Computed values

crystal & space group & system & theory & remark & ΔE_rel at q = -2, initial geometry q = -3 [eV] & Huang-Rhys parameter for charge state -2, from the relaxed geometry of charge state -3 & 1D effective phonon energy ħΩ, charge -2, -2/-3 CCD [meV] & ΔE_rel at q = -3, initial geometry q = -2 [eV] & Huang-Rhys parameter for charge state -3, from the relaxed geometry of charge state -2 & 1D effective phonon energy ħΩ, charge -3, -2/-3 CCD [meV] \\
\hline
hexagonal lanthana & P-3m1 & carbon-for-lanthanum substitution (C_La), net spin 1 μB at charge -2 and 2 μB at charge -3, in a metastable form at charge -2 & r2SCAN meta-GGA & one charge is never the lowest (negative U); the same atoms are lower as another defect; such values missed their lab check & 1.19 & 46 & 22 & 1.09 & 31 & 30 \\